Computed values

crystal, space group, system, functional, remark, result
Y2LuAlO6, R-3, "neutral H interstitial, 30-atom cell", r2SCAN+D3(BJ)-ATM, -, calculated largest spacing between adjacent energy levels near the Fermi level 4.102 eV; calculated ε(lowest unoccupied) − ε(highest occupied) 0.561 eV
intermetallic Ru5Pt4(0 0 1) surface, "I4/mmm, no. 139", film thickness 3.8 Å, DFT-LDA, -, DOS within ~0.2 eV of EF 1.243 states/eV per atom
intermetallic Rh2AgSn4(10-11) surface, "R-3m, no. 166", film thickness 7.3 Å, PBEsol+DMFT, -, largest persistent d-electron local moment in the paramagnet 0.037 Bohr magnetons; largest instantaneous d-shell magnetic moment 1.121 Bohr magnetons; quasiparticle mass renormalisation 1.038
fluorite-type purple plague(3 1 1) surface, -, film thickness 16.3 Å, vdW-DF2, -, DOS within ~0.2 eV of EF 0.414 states/eV per atom
Pd2Ag7, P-31m, "(10-10) surface, 4.3 Å film", GGA-PBEsol, doubtful, DOS within ~0.2 eV of EF 0.298 states/eV per atom
palladium copper germanide Pd6Cu5Ge, "Cmmm, no. 65", "(0 1 0)-oriented surface, film thickness 6.3 Å", BEEF-vdW, -, work function 4.97 eV
intermetallic ScNi2Pt2Au, "Imm2, no. 44", -, SCAN+rVV10, doubtful: the cell and its end members may not have kept one structure, "energy of mixing ΔE_mix (reference states: ScNi4Au and ScPt4Au, both in space group F-43m) -94.12 meV per atom"
Cd3S2Se, "Immm, no. 71", "neutral S-site vacancy, 30-atom supercell, referenced to the pure elements", DFT-LDA, doubtful: it includes the strain energy of another functional's geometry, ΔEf 1.83 eV
rubidium lead bromide Rb4PbBr6, "R-3c, no. 167", "In at the Pb position, 1 of 4 replaced", HSE, -, substitution energy E_sub 0.90 eV
rhodium nickel silicide RhNiSi2, "P4mm, no. 99", "Co at the Ni position, 1 of 8 replaced", r²SCAN, -, substitution energy E_sub 0.56 eV
BeCd4SSe4, "R3m, no. 160", "neutral Se-site vacancy (site 3 of 4), 40-atom supercell, referenced to the pure elements", TM, doubtful: it includes the strain energy of another functional's geometry, ΔEf 2.49 eV
V2Se3, P21/m, "P substituting for Se (3-fold site), 1 in 18", r²SCAN, -, DOS within ~0.4 eV of EF 0.688 states/eV per atom
KIrS2, R-3m, -, GGA-PBEsol, without LO-TO splitting, top zone-centre optical mode 343 cm-1
BaBeHP, "P3m1, no. 156", -, GGA-PBEsol, -, lowest optical-branch frequency at the BZ center (negative for an imaginary mode) 173.4 cm-1
Mg2SeTe, I-42d, -, HSE, -, volume 29.8 Å³/atom
double perovskite AgAuCl6Cs2, "I4/mmm, no. 139", -, r²SCAN, -, E_form -1.32 eV per atom
Hf12Co3Pt, Fm-3, -, MACE-MPA-0 (machine-learned potential), -, E_form -0.06 eV per atom
PtNi2Al3, Pmmm, "In substituting for Al (next to 6 Al, 6 Ni and 2 Pt), 1 in 12", MACE-MPA-0 (machine-learned potential), -, substitution energy E_sub 1.48 eV
hexagonal Laves phase Be2W, -, "Zr at the W position, 1 of 12 replaced", TM, doubtful: it includes the strain energy of another functional's geometry, substitution energy E_sub 1.38 eV
hafnium tantalum nitride Hf4TaN4, "I4/m, no. 87", -, SCAN+rVV10, doubtful: it includes the strain energy of another functional's geometry, E_form -1.73 eV per atom
Al2Ga2NP3, "P1, no. 1", "neutral P-site vacancy (site 2 of 3), supercell size: 32 atoms", r²SCAN, -, average outward relaxation of the first-neighbor shell around the defect -0.153 Å; maximum atomic displacement in the host lattice 0.424 Å
titanium ruthenium aluminum nitride Ti4RuAlN2, "P-6m2, no. 187", "(11-20)-oriented surface, film thickness 5.9 Å", r2SCAN+SOC, -, DOS within ~0.2 eV of EF 0.596 states/eV per atom
strontium palladium aluminum germanide Sr3PdAl3Ge2, "P-62m, no. 189", -, r²SCAN, -, E_form -0.57 eV per atom
intermetallic La2YSc, "Cm, no. 8", "neutral Y-site vacancy, supercell size: 36 atoms", GGA-PBEsol, -, average outward relaxation of the first-neighbor shell around the defect -0.024 Å; maximum atomic displacement in the host lattice 0.105 Å
ZnCN2 (zinc cyanamide), "I-42d, no. 122", -, HSE, -, calculated direct band gap 5.250 eV
Y6Ga2Al, P-62m, -, r2SCAN+SOC, -, DOS within ~0.2 eV of EF 1.266 states/eV per atom
lanthanum yttrium gallium oxide LaYGa2O6, "R32, no. 155", -, GGA-PBEsol, -, ⟨ε∞⟩ 4.847; static refractive index n(0) averaged over directions 2.202; optical anisotropy Δn (ne − no) -0.070
BrK3O, "P4/mbm, no. 127", -, r²SCAN, -, volume 27.9 Å³/atom
intermetallic Mn2Pd3AgAu5, "Cm, no. 8", -, PET-OMat-S (machine-learned potential), -, transverse elastic wave velocity in the polycrystal 1.700 km s⁻¹; Debye temperature (elastic) 223.6 K
intermetallic V8Co(1 1 0) surface, "I4/mmm, no. 139", film thickness 18.5 Å, r²SCAN, -, specific surface energy 2.93 J m⁻²
MgCrO4 (magnesium chromate), "C2/m, no. 12", "neutral O-site vacancy (site 2 of 5), supercell size: 24 atoms", SCAN, -, total magnetic moment per cell 2.001 Bohr magnetons; highest spin moment of any atom 1.906 Bohr magnetons
ordered MoSe1.5Te0.5, "Pm, no. 6", "two-dimensional (2D) nanosheet, number of layers: 3", r2SCAN+D3(BJ), doubtful, work function 5.37 eV